Calculations on MgHgSn2P4 (I-4, No. 82) with r²SCAN (remark: without LO-TO splitting) yield a top optical phonon of 365 cm⁻¹.

With LDA, we obtain for Mg2Au4SeS7 (P1, No. 1) a theoretical band gap of 0.65 eV.

Calculations on Zn2ZrO4 (Pbam, No. 55) with PBEsol yield a hole mass (harmonic mean over directions) of 1.495 m_e, a shear modulus (Hill average) of 58.35 GPa, a Young's modulus (Hill average) of 156.7 GPa, a Poisson's ratio (Hill average) of 0.343 and a longitudinal speed of sound in a polycrystal of 6.497 km/s.

Calculations on RaMgPH (P3m1) (-0.5% biaxial strain in the (0001) plane) with PET-MAD-S 1.6+D3(BJ) (machine-learned potential) yield a lowest optical phonon at the zone centre (negative if imaginary) of 108.2 cm⁻¹.